{"compound": "Si at the Σ3 (111)[1-10] STGB in bcc W", "system": "interstitial solute, N/A = 2.87 nm⁻²", "method": "r2SCAN", "minimum Si-W distance [Å]": 2.33, "Bader charge on the silicon solute [e]": -0.25, "change in grain boundary normal expansion with respect to the clean boundary [Å]": 0.29}